Simulation summary

the reaction CH3NH2* → CH3NH* + H* on Si-terminated NiSi2(111)
functional: RPBE//rev-vdW-DF2
remark: not checked against measurements
reaction energy (each species adsorbed separately): -0.19 eV

HfCl₃(NiPr₂)⁺ → Cl⁺ + HfCl₂(NiPr₂) in the gas phase
functional: ωB97M-V//ωB97X-D3(BJ)
remark: not checked against measurements
dissociation energy at 0 K: 10.17 eV

non-polar Pbcn phase of HfO₂, clamped to the polar phase's (001) plane at +2% biaxial strain, in its own lowest orientation
functional: GGA-PBEsol
remark: not checked against measurements
energy relative to the polar Pca21 film: 113.5 meV per formula unit

intermediate in the gas-phase ligand metathesis MoF₆ + TiCl₄ → MoClF₅ + TiCl₃F, singlet, with both the old and the new bonds
functional: PW6B95-D3(BJ)//ωB97X-D3(BJ)
remark: not checked against measurements
enthalpy at 298 K relative to the separated reactants: 33.2 kJ/mol

4H-silicon carbide, Nᵢ-Nᵢ pair, 4H polytype, charge -1, spin 1/2, about C1 symmetry, nucleus: N with 1 C at 1.40 Å and 2 Si at 1.68 to 1.76 Å, part of the defect, 2.17 Å from the atom with the most spin
functional: HSE
remark: this charge is never the stable one
principal ¹⁴N hyperfine value (smallest in size): -1.06 MHz
principal ¹⁴N hyperfine value (middle in size): -1.58 MHz
principal ¹⁴N hyperfine value (largest in size): 9.59 MHz
core-polarization part of the isotropic ¹⁴N hyperfine coupling: -3.70 MHz

Cu₅Sn₂S₇ (C2), r2SCAN structure, axes b < c < a
functional: r2SCAN + spin-orbit coupling + Boltzmann transport with a constant mean free path
remark: the same calculation in r2SCAN missed its lab check
ordinary weak-field Hall coefficient at 295 K (negative if electron-like) (averaged over directions): 12.1 ×10⁻¹⁰ m³/C

InGaZnO₄:Zr (R3m, 25% substitution on the Zn site, [Zr] = 3.1×10²¹ cm⁻³), crystal with Ga and Zn in separate layers, periodic array of neutral dopants, at the undoped r2SCAN lattice, no spin-orbit coupling
functional: r²SCAN
remark: not checked against measurements; the valence band edge is ill-defined
shift on doping of the fourth-lowest level into which the valence band edge splits: 5.475 eV
spectral weight of the fourth-lowest level into which the valence band edge splits: 8.0 %

reaction AuCl(NH₃)(g) → Au(NH₃)(g) + Cl(g)
functional: B2GP-PLYP-D3(BJ)//ωB97X-D3(BJ)
remark: not checked against measurements
bond dissociation energy at 0 K: 4.35 eV

the reaction C2H5* → C2H4* + H* on Pt(111)
functional: harmonic transition-state theory on RPBE//rev-vdW-DF2
log10 of the forward rate constant in s⁻¹ (200 °C): 4.8
log10 of the forward rate constant in s⁻¹ (300 °C): 6.1
log10 of the forward rate constant in s⁻¹ (400 °C): 7.1
log10 of the backward rate constant in s⁻¹ (300 °C, per site at unit coverages): 5.4

dissociative attachment process e + SiH₂FCl → F + SiH₂Cl⁻ in the gas phase
functional: r2SCAN-D4//ωB97X-D3(BJ)
remark: not checked against measurements
thermochemical threshold energy at 0 K: 4.73 eV

polar dissociation of an isolated MnCl(CO)₄ molecule to Mn(CO)₄⁺ and Cl⁻ by electron impact
functional: B2GP-PLYP-D3(BJ)//ωB97X-D3(BJ)
remark: not checked against measurements; a ground state's spin is unsure
thermochemical threshold energy at 0 K: 8.18 eV

Si(NHSiH₃)₂(OH)-NHSiH₃ (silicon nitride cluster model) + H₂PO₄⁻ in water at the first intermediate of Si-N cleavage, 3 further explicit waters, etchant at 1 mol/L, associative path; at this point: adduct
functional: ωB97M-V/SMD//B3LYP-D4
Si-N Wiberg bond order (bond to the leaving group): 0.72
intrinsic atomic orbital charge on the central Si: 1.74 e
intrinsic atomic orbital charge on the leaving N: -1.16 e

theta-alumina, V_{O}, in its lowest form at each charge
functional: DD-r2SCAN
remark: not checked against measurements
relaxation volume (charge +2, Fermi level at the valence band top): 1.7 Å³
relaxation volume (charge +2, Fermi level at the conduction band bottom): 16.2 Å³
slope of the formation energy with tensile biaxial strain in the (001) plane (charge +2, Fermi level at the valence band top): 69 meV/%
slope of the formation energy with tensile strain under uniaxial stress along [100] (charge +2, Fermi level at the valence band top): 44 meV/%

tungsten disilicide (WSi₂) (I4/mmm), randomly distributed C interstitials, 5.8 per 100 lattice sites
functional: GGA-PBEsol
remark: the interstitials may not be on their most stable site
root-mean-square displacement of the atoms from their lattice sites: 0.15 Å
largest principal strain against the perfect crystal at equal volume (in any cell, uncertain by up to 2 points): 2.4 %
mean number of Si neighbors of an interstitial: 3
mean number of W neighbors of an interstitial: 2

hydroxylated m-ZrO₂(-111) with 4.5 bridging OH/nm², reaction O-H* + Hf(NMe2)4 → O-Hf(NMe2)3* + HNMe2 (Hf(NMe2)4 = tetrakis(dimethylamido)hafnium) at a full inhibitor layer of bis(dimethylamino)dimethylsilane (bound by SiMe2(NMe2)2 + H* → SiC4H12N* + C2H7N; 2.3 per nm²), 1.33 nm² cell, gas at 10 Pa
functional: transition-state theory on optB88-vdW//r2SCAN+rVV10
remark: not checked against measurements; from a constrained structure, not a true saddle; the reference layer relaxed to a lower form; with estimated vibrations
log10 of the rate constant of the reaction from the adsorbed state in s⁻¹ (250 °C): -46.5

amorphous In-Ga oxide (In:Ga = 1:1), In atom (bonded to 5 O at 2.07 to 2.30 Å), defect-free, quenched sample 1
functional: r2SCAN with semicore states
remark: such values missed their lab check, which had only other elements; a learned potential made the glass
quadrupole coupling C_Q of ¹¹⁵In: -226 MHz

clean Si-Co-Si trilayer-terminated CoSi₂(111), I atom (bonded to Co and Si of the surface) of reacted HI (split into I (on Co and Si) and H (on Co)), coverage 0.91 per nm²
functional: r2SCAN on r2SCAN+rVV10 geometries
remark: other products may be lower
Bader charge of I (ground state): -0.28 e
Bader charge of I (with the core hole, counting its charge): 0.07 e
adsorbate's gain of Bader electrons with the core hole (which overstates the charge transfer): 0.65

reaction Ru(cod)(CO)3(g) + 1/9 (CH3)3CNH2(g) → Ru(s) + 59/18 CH3CCH(g) + 3/2 CO2(g) + 1/9 HCN(g), cod: 1,5-cyclooctadiene
functional: RPBE//rev-vdW-DF2
remark: this method missed its lab check, putting depositions too far uphill
electronic reaction energy: 3.85 eV
reaction free energy with each gas at 1 bar (200 °C): 0.39 eV
reaction free energy with each gas at 1 bar (300 °C): -0.26 eV
reaction free energy with each gas at 1 bar (400 °C): -0.91 eV

intermediate in the gas-phase ligand metathesis MoBr₄ + AlCl₃ → MoBr₃Cl + AlBrCl₂, triplet, with both the old and the new bonds
functional: ωB97X-D3(BJ)
Al-Br distance (bond that the reaction forms): 2.43 Å
Al-Br Mayer bond order (bond that the reaction forms): 0.60

gas-phase ligand-exchange reaction WCl₆ + Si₂H₆ → WHCl₅ + SiH₃SiH₂Cl
functional: ωB97X-D3(BJ)
W-Cl distance (reacting bond in the first reactant): 2.27 Å
W-Cl Mayer bond order (reacting bond in the first reactant): 1.17
Hirshfeld charge on the W in the first reactant: 0.57 e
Si-H distance (reacting bond in the second reactant): 1.49 Å
Si-H Mayer bond order (reacting bond in the second reactant): 0.95
Hirshfeld charge on the Si at the reaction site in the second reactant: 0.2 e

splitting of surface-bound SiH₃N(CH₃)₂ into surface-bound SiH₂N(CH₃)₂ and H on the Ni/Si-terminated (111) face of NiSi already carrying 2.6 adsorbed silicon atoms per square nanometer, 1.16 nm² cell
functional: RPBE//rev-vdW-DF2
remark: the saddle is mainly another motion than the bond's breaking; the reactant is unbound in this method, so this means little
activation barrier from the adsorbed reactant: 0.53 eV

germanium (Ge) (Fd-3m), substitutional Si on the Ge site at the 30° Shockley partial dislocation, Burgers vector 1/6⟨112⟩, line along ⟨110⟩, glide plane (111), core structure: glide set, with its core atoms paired along the line, one defect per 16.1 Å of line
functional: dielectric-dependent r2SCAN hybrid on r2SCAN geometries
remark: the same calculation in r2SCAN missed its lab check in Si; an electronic state is unsure
binding energy to the dislocation (positive if they attract, charge 0): 0.06 eV

bare Mo(110), inhibitor layer of butylamine (bound by BuNH2 → C4H10N* + ½ H2), 1.54 nm² cell
functional: optB88-vdW//r2SCAN+rVV10
remark: r2SCAN+rVV10 missed its lab check on layers' densities and losses
reaction energy per added molecule (from 3.9 to 4.6 per nm²): -1.68 eV
reaction energy per added molecule (from 4.6 to 5.2 per nm²): -1.14 eV
reaction energy per added molecule (from 5.2 to 5.9 per nm²): -1.37 eV
reaction energy per added molecule (from 5.9 to 6.5 per nm²): 0.18 eV

monoclinic gallium oxide, C_{O}-Hᵢ pair, charge 0, spin 1/2, on the O site with 3 Ga at a mean 1.91 Å, about Cs symmetry, nucleus: H with 1 C at 1.08 Å, part of the defect, 1.08 Å from the atom with the most spin
functional: DD-PBE0 on HSE06 geometries
remark: this charge is never the stable one
isotropic ¹H hyperfine coupling a: -41.9 MHz
axial ¹H hyperfine coupling b (A∥ = a + 2b): -15.5 MHz
net spin on the atom (in its Voronoi cell): 0.051 electrons

gas-phase abstraction Rh(Me-amd)(CO)2 + OH → Rh(CH3NC(CH2)NCH3)(CO)2 + H2O, Me-amd: N,N'-dimethylacetamidinate
functional: r2SCAN-D4//ωB97X-D3(BJ)
remark: the same calculation in ωB97M-V missed its lab check on activation energies
activation enthalpy at 298 K (from separated reactants, doublet path): -54.0 kJ/mol

gaseous (2,4-dimethylpentadienyl)(ethylcyclopentadienyl)ruthenium (Ru(EtCp)(dmpd)), C atom (bonded to H, 2 C and Ru; C-C 1.43 Å, C-Ru 2.18 Å), isolated molecule
functional: HSE06 ΔSCF on r2SCAN+rVV10 geometries
remark: its lab check passed, but lacked some of these elements
core-level C 1s binding energy (from the vacuum level, calibrated to one measured line): 290.06 eV
core-level C 1s binding-energy shift (relative to C bonded to 4 H in gaseous CH4): -0.78 eV

the gas-phase reaction PMe2 → PMe + Me
functional: PBE0-D3(BJ)
bond dissociation enthalpy at 298 K: 284.6 kJ/mol
reaction entropy at 298 K and 1 bar: 145 J/(mol K)

cleavage of the Si–N bond in the silicon nitride model cluster SiF₃-NHSiH₃ by aqueous OH⁻ in the presence of N(CH₃)₄⁺, 3 further explicit waters, etchant at 1 mol/L, its parts already together, associative path
functional: LC-ωPBE-D3(BJ)/SMD//B3LYP-D4
remark: this method missed its lab check; the change with temperature is unreliable; ωB97M-V's Si-N barriers are far below those from measured etch rates
log10 of the Eyring rate per bond in s⁻¹ (80 °C, 1 mol/L of preassociated etchant): 3.9

Zr5CuSb3 (P63/mcm), r2SCAN structure
functional: r2SCAN + spin-orbit coupling + Boltzmann transport with a constant mean free path
remark: not checked against measurements
transverse orbital magnetoresistance Δρ/ρ (averaged over three axes, with field times mean free path at 100 T nm): 3.1 %
transverse orbital magnetoresistance Δρ/ρ (averaged over three axes, with field times mean free path at 1000 T nm): 61 %
longitudinal orbital magnetoresistance Δρ/ρ (averaged over three axes, with field times mean free path at 100 T nm): 1.4 %
longitudinal orbital magnetoresistance Δρ/ρ (averaged over three axes, with field times mean free path at 1000 T nm): 22 %

AlH(CH₃)Br(a) → AlHBr(a) + CH₃(a), Al₃Sc(111), Al/Sc termination
functional: harmonic transition-state theory on RPBE//rev-vdW-DF2
log10 of the forward rate constant in s⁻¹ (200 °C): 4.1
log10 of the forward rate constant in s⁻¹ (300 °C): 5.5
log10 of the forward rate constant in s⁻¹ (400 °C): 6.5
log10 of the backward rate constant in s⁻¹ (300 °C, per site at unit coverages): 7.8
log10 of the reaction probability per collision from the gas (300 °C): -3.0

a-SiO₂ slab with 4.1 surface OH per nm², reaction O-H* + Ru(EtCp)2 → O-Ru(EtCp)* + EtCpH (Ru(EtCp)2 = bis(ethylcyclopentadienyl)ruthenium) at a full inhibitor layer of butyl(dimethylamino)dimethylsilane (bound by SiMe2(nBu)(NMe2) + H* → SiC6H15* + C2H7N; 2.1 per nm²), 1.45 nm² cell, gas at 10 Pa
functional: transition-state theory on optB88-vdW//r2SCAN+rVV10
remark: not checked against measurements; an unconfirmed saddle; one patch of a glass that a learned potential made; the slab has a lower form; with estimated vibrations
Arrhenius activation energy of the reaction from the adsorbed state (250 °C): 2.46 eV
log10 of the rate constant of the reaction from the adsorbed state in s⁻¹ (250 °C): -12.6
log10 of the reverse rate constant in s⁻¹ (250 °C): 8.2
log10 of the reaction probability per collision (250 °C): -22.6

tungsten (W) (Im-3m), Cl–vacancy complex, Cl next to 9 W
functional: r²SCAN
remark: not checked against measurements
binding energy of interstitial Cl to the vacancy (positive if they attract, without zero-point energy): 7.44 eV
binding energy of interstitial Cl to the vacancy (positive if they attract, with zero-point energy): 7.49 eV